According to HSE06, Ba2 O1 P2 Sr2 (No. 139) (-1% biaxial strain in the (001) plane) has a theoretical lowest direct bandgap of 1.227 eV, a total energy per atom referenced to zero strain of 2.153 meV atom⁻¹ and an average in-plane stress (tensile positive) of -1.242 GPa.